First-principles data

[DFT (r2SCAN)] ZrMoSi (Pnma), (100)-plane biaxial strain: +2%: cell volume per atom = 17.3 A^3/atom